First-principles data

the reaction CH3C(C)CHC(C)CH* → CH3C(C)CHC(C)C* + H* on Ru(0001) | RPBE//rev-vdW-DF2 (remark: not checked against measurements) | ΔrE for separately adsorbed species: 0.03 eV